Computed values

Q: What does HSE06 ΔSCF on r²SCAN+rVV10 geometries give for a C atom (in C2H6Al; bonded to 3 H and Al; C-Al 2.02 Å) of reacted AlMe3 (split into C2H6Al (on O) and CH3 (on Zn)) on hydroxylated (0001) surface of wurtzite ZnO with 5.6 bridging OH groups per nm² (adsorption density 0.92 nm⁻²) (remark: not checked against measurements; the slab has an unscreened polarization field; other products may be lower)?
A: The core-level C 1s binding-energy shift (relative to C bonded to 3 H and Al in gaseous AlMe3) is -2.80 eV.

Q: What does r²SCAN ΔSCF on r²SCAN+rVV10 geometries give for a C atom (in C4H8O; bonded to H, O and C, and to C of the surface) of reacted butanal (turned into C5H11O (with CH3 from the slab, on Si)) on TMS-silylated amorphous SiO2 with 2.1 O-SiMe3 and 2.1 OH per nm² (adsorption density 0.69 nm⁻²) (remark: not checked against measurements; one small patch, and a learned potential made the glass; the surface is metastable, as it has a lower form; other products may be lower)?
A: The core-level C 1s binding-energy shift (relative to C bonded to H, O and C in gaseous butanal) is -2.45 eV, the initial-state part of the C 1s shift (relative to C bonded to H, O and C in gaseous butanal) is -1.08 eV and the final-state (screening) part of the C 1s shift (relative to C bonded to H, O and C in gaseous butanal) is -1.37 eV.

Q: What does HSE06 ΔSCF on r²SCAN geometries give for a Ni interstitial defect in 4H-silicon carbide (4H polytype, charge 0, atom: C with 4 Si at 1.82 to 1.97 Å and 1 Ni at 1.98 Å, 2.0 Å from the defect) (remark: such values missed their lab check)?
A: The core-level C 1s binding-energy shift (relative to the same site in the perfect crystal) is 0.23 eV and the core-level C 1s binding-energy shift (relative to the mean over C's sites in the perfect crystal) is 0.25 eV.

Task: estimate the r²SCAN ΔSCF on r²SCAN+rVV10 geometries result for a C atom (in CH3S; bonded to 3 H and S) of reacted MeSH (split into CH3S (on Zr) and H (on O)) on bare (-111) surface of monoclinic ZrO2 (adsorption density 0.75 nm⁻²) (remark: not checked against measurements; other products may be lower).
Answer: core-level C 1s binding-energy shift (relative to C bonded to 3 H and S in gaseous MeSH) -1.54 eV, initial-state part of the C 1s shift (relative to C bonded to 3 H and S in gaseous MeSH) 0.20 eV and final-state (screening) part of the C 1s shift (relative to C bonded to 3 H and S in gaseous MeSH) -1.74 eV

Task: estimate the r²SCAN ΔSCF on r²SCAN+rVV10 geometries result for a C atom (bonded to 3 H and Si; one of 4 alike) of intact adsorbed SiMe3(NHSiMe3) on bare C54-TiSi2(001) (coverage 0.64 per nm²) (remark: not checked against measurements; the thin slab distorts; the surface is metastable, as it has a lower form; a bond of the surface opens; the hole is probably overscreened in this small cell).
Answer: core-level C 1s binding-energy shift (relative to C bonded to 3 H and Si in gaseous SiMe3(NHSiMe3), after adding the adsorbate-free surface's work function) -0.86 eV

Task: estimate the HSE06 ΔSCF on r²SCAN+rVV10 geometries result for a C atom (in C6H6N; bonded to H and 2 C, and to Y of the surface; one of 2 alike) of the adsorbed product of the step OH* + aniline → NHPh* + H2O on bixbyite (Ia-3) Y2O3 with a hydroxylated (111) face carrying bridging OH at an areal density of 3.1 nm⁻² (adsorption density 0.52 nm⁻²) (remark: not checked against measurements; the product may have lower forms).
Answer: core-level C 1s binding-energy shift (relative to C bonded to H and 2 C in gaseous aniline, C-C 1.39 to 1.40 Å) -1.54 eV

Q: What does PBEsol ΔSCF on r²SCAN+rVV10 geometries give for a C atom (bonded to H, 2 C and Zr; one of 5 alike) of intact adsorbed ZrCp(NMe2)3 on bare Al(111) (coverage 0.91 per nm²) (remark: not checked against measurements; partly dissociated, with a bond stretched by over 18%)?
A: The core-level C 1s binding-energy shift (relative to C bonded to H, 2 C and Zr in gaseous ZrCp(NMe2)3, after adding the adsorbate-free surface's work function) is -0.69 eV.

Task: estimate the r²SCAN ΔSCF on r²SCAN+rVV10 geometries result for a C atom (bonded to 3 H and N; one of 10 alike) of intact adsorbed Ta(NMe2)5 on am-HfO2 with a surface OH concentration of 6.7 per nm² (adsorption density 0.84 nm⁻²) (remark: not checked against measurements; one small patch, and a learned potential made the glass; a bond of the surface opens).
Answer: core-level C 1s binding-energy shift (relative to C bonded to 3 H and N in gaseous Ta(NMe2)5) -0.67 eV, initial-state part of the C 1s shift (relative to C bonded to 3 H and N in gaseous Ta(NMe2)5) 0.33 eV and final-state (screening) part of the C 1s shift (relative to C bonded to 3 H and N in gaseous Ta(NMe2)5) -1.00 eV